{"compound": "CdIn2GeN4", "space_group": "I-42m, No. 121", "method": "DFT-r2SCAN", "one-dimensional rms displacement of Cd atoms at 0 K [Å]": 0.038, "one-dimensional rms displacement of In atoms at 0 K [Å]": 0.034, "one-dimensional rms displacement of Ge atoms at 0 K [Å]": 0.034, "one-dimensional rms displacement of N atoms at 0 K [Å]": 0.052}
{"compound": "Ga2Al4O8(O2)", "space_group": "Pnnm", "system": "holes", "method": "r2SCAN + spin-orbit coupling", "remark": "The holes are so heavy that they may hop rather than move in bands, which the calculation assumes", "Seebeck coefficient S at T = 300 K and doping concentration 1e+18 cm⁻³ [uV/K]": 716, "Seebeck coefficient S at T = 300 K and doping concentration 1e+19 cm⁻³ [uV/K]": 518, "Seebeck coefficient S at T = 300 K and doping concentration 1e+20 cm⁻³ [uV/K]": 323, "Seebeck coefficient S at T = 300 K and doping concentration 1e+21 cm⁻³ [uV/K]": 145}